First-principles data

scheelite-type HfSiO4 by r²SCAN => SOC-corrected cohesive energy 7.05 eV atom⁻¹
pyrite PtN2 by r²SCAN => SOC-corrected cohesive energy 4.56 eV atom⁻¹
Lu4Hf3O12 (P-1) by r²SCAN => SOC-corrected cohesive energy 7.47 eV atom⁻¹
HfZr2N4 (Cmcm) by r²SCAN => SOC-corrected cohesive energy 6.96 eV atom⁻¹
PtSiS (Pca21) by r²SCAN => SOC-corrected cohesive energy 5.06 eV atom⁻¹
ZnTaO3 (P-1) by r²SCAN => SOC-corrected cohesive energy 5.89 eV atom⁻¹
Ta3O7F (Cmmm) by r²SCAN => SOC-corrected cohesive energy 7.09 eV atom⁻¹
WSiO5 (C2/c) by r²SCAN => SOC-corrected cohesive energy 6.33 eV atom⁻¹
Ca7CuPt2O12 (C2) by r²SCAN => SOC-corrected cohesive energy 5.21 eV atom⁻¹
ordered Hf0.5Ti0.5O2 (P21212) by r²SCAN => SOC-corrected cohesive energy 7.19 eV atom⁻¹
CuTa2F12 (P-1) by r2SCAN+rVV10 => SOC-corrected cohesive energy 5.22 eV atom⁻¹
Na6WP4 (P63mc) by r²SCAN => SOC-corrected cohesive energy 3.06 eV atom⁻¹
monoclinic RbTaO3 (C2/m) by r²SCAN => SOC-corrected cohesive energy 6.21 eV atom⁻¹
Ca3Al3TaSi2O14 (P321) by r²SCAN => SOC-corrected cohesive energy 6.50 eV atom⁻¹
Li6WN4 (P42/nmc) by r²SCAN => SOC-corrected cohesive energy 4.20 eV atom⁻¹
Ta2O5 (Pmma) by r²SCAN => SOC-corrected cohesive energy 7.22 eV atom⁻¹ [lab value: Ta2O5 (phase not stated): cohesive energy 7.16 eV per atom (atomization enthalpy at 298 K, from measured heats, thermochemical cycle)]
RbTa(PO4)2 (C2/m) by r²SCAN => SOC-corrected cohesive energy 5.82 eV atom⁻¹
ordered Hf0.5Zr0.5O2 (I41md) by r²SCAN => SOC-corrected cohesive energy 7.55 eV atom⁻¹
Na2PtS2 (Cmc21) by r²SCAN => SOC-corrected cohesive energy 3.65 eV atom⁻¹